Simulation summary

Sr2SnO4 (Cmce), Cd substituting for Sn, 1 in 4; r2SCAN+rVV10; substitutional energy 5.69 eV
Ba2Nb5O9 (P4/mmm), Lu substituting for Ba, 1 in 4; WC (remark: doubtful: it includes the strain energy of another functional's geometry); substitutional energy 2.53 eV
Sr$_2$PtZn$_3$Ga$_4$ (C222), Au substituting for Zn (5-fold site), 1/9 substitution; r2SCAN meta-GGA; substitutional energy -0.70 eV
Ta$_3$W$_4$Cr (P4/mmm), Mo substituting for W (14-fold site), 1/16 substitution; SCAN+rVV10 (remark: doubtful: it includes the strain energy of another functional's geometry); substitutional energy -0.07 eV
TiNb$_6$Ga (Amm2), Mo substituting for Ti, 1/4 substitution; r2SCAN+rVV10; substitutional energy 0.18 eV
InGa5P5As (Cm), Se substituting for P (site 5 of 5), 1 in 15; r2SCAN+D3(BJ); substitutional energy 0.62 eV
ZnAl2O4 spinel (Fd-3m), Be substituting for Al, 1 in 8; r2SCAN meta-GGA; substitutional energy 4.98 eV
ZnC (P$\bar{3}$m1), Si substituting for C, 1/18 substitution; DFT-LDA (remark: doubtful: it includes the strain energy of another functional's geometry); substitutional energy 2.61 eV
TiRuSi (Pnma), Al substituting for Si, 1/8 substitution; r2SCAN+rVV10 (remark: doubtful: it includes the strain energy of another functional's geometry); substitutional energy 1.26 eV
Ca2PtZn3Ga4 (P-4m2), Zr substituting for Ca, 1 in 8; r2SCAN meta-GGA (remark: doubtful); substitutional energy 0.77 eV
Pd$_7$GaAs$_2$Te$_2$ (I4/mmm), Se substituting for Te, 1/4 substitution; DFT (PBEsol); substitutional energy 0.24 eV
K$_3$Na$_2$I$_5$ (Immm), Te substituting for I (next to 4 K and 2 Na), 1/15 substitution; DFT (PBEsol); substitutional energy 2.71 eV
Y2Sc3InN6 (Pmmm), Cd substituting for In, 1 in 4; DFT (PBEsol); substitutional energy 1.09 eV
Ca2Ga2O5 (Ima2), Zr substituting for Ga (4-fold site), 1 in 8; SevenNet-0 (machine-learned potential); substitutional energy -2.04 eV
CaRuZn (C2/m), Hf substituting for Ca, 1/12 substitution; r2SCAN meta-GGA; substitutional energy -0.01 eV
CdHgSSe (Pm), Sb substituting for Cd (site 1 of 2), 1/8 substitution; DFT (PBEsol) (remark: doubtful: it includes the strain energy of another functional's geometry); substitutional energy 2.17 eV